Computed values

1. holmium iridium phosphide (HoIr2P2) (space group I4/mmm, tetragonal): r2SCAN formation energy per atom -0.96 eV per atom
2. hafnium aluminum bismuth nitride (Hf4AlBi2N2) (space group P63/mmc, hexagonal): r2SCAN+rVV10 formation energy per atom -1.01 eV per atom
3. Cs2Ba2HfNb2O10 (space group I4/mmm, tetragonal): r2SCAN formation energy per atom -3.07 eV per atom
4. Li4Ag11Al (space group I4/mmm): r2SCAN formation energy per atom -0.12 eV per atom
5. Ga3AsTe2Se (space group Pmm2, orthorhombic): r2SCAN+rVV10 formation energy per atom -0.45 eV per atom
6. Li2Si4O9 (lithium tetrasilicate) (space group Pmc21, orthorhombic): r2SCAN+rVV10 formation energy per atom -2.92 eV per atom
7. alpha-oxovanadium(IV) sulfate: r2SCAN+U+rVV10 formation energy per atom -1.90 eV per atom [experiment: VO(SO4) (phase not stated): formation enthalpy -1309 kJ/mol (298 K)]
8. Ba4CuAsS3 (space group P63/mmc, hexagonal): r2SCAN formation energy per atom -1.91 eV per atom
9. Cs3K2Sr2Ta2O8F3 (space group P21/c): PBE0 formation energy per atom -2.79 eV per atom
10. CrNb14O15 (space group Pmmm): r2SCAN formation energy per atom -2.18 eV per atom
11. thallium vanadium oxide (TlV3O8) (space group P21/m, monoclinic): r2SCAN+rVV10 formation energy per atom -2.37 eV per atom
12. Sc3O4F (space group Cmc21, orthorhombic): r2SCAN formation energy per atom -3.91 eV per atom
13. Ti-Nb-Zn-Ga compound Ti9Nb9Zn17Ga37 (space group Immm, orthorhombic): r2SCAN formation energy per atom -0.33 eV per atom
14. MgScAlSe4 (space group Imma): r2SCAN formation energy per atom -1.46 eV per atom
15. Li-V-Cu compound LiV3Cu3 (space group Cmmm, orthorhombic): r2SCAN formation energy per atom 0.03 eV per atom
16. platinum vanadium oxide (PtVO4) (space group I41md, tetragonal): r2SCAN+rVV10 formation energy per atom -1.72 eV per atom
17. LiCaCuZrF8 (space group I-4): HSE06 formation energy per atom -3.37 eV per atom
18. Li2CdSnTe4 (space group I-42m): r2SCAN+rVV10 formation energy per atom -0.64 eV per atom
19. Zr5Ir3Au7 (space group Cm): r2SCAN formation energy per atom -0.71 eV per atom
20. Tl6Cd2Br3Cl7 (space group Pm, monoclinic): r2SCAN+rVV10 formation energy per atom -1.18 eV per atom
21. Sc3Hf2Ni2Cu3Sn5 (space group C2, monoclinic): r2SCAN formation energy per atom -0.61 eV per atom
22. cesium lithium copper sulfide (CsLiCu2S4) (space group I-42m, tetragonal): r2SCAN+rVV10 formation energy per atom -0.66 eV per atom
23. Ta-Ga-Al compound Ta2Ga5Al (space group I-4m2, tetragonal): r2SCAN+rVV10 formation energy per atom -0.15 eV per atom
24. BaCuTeF (space group P21/m, monoclinic): r2SCAN formation energy per atom -2.15 eV per atom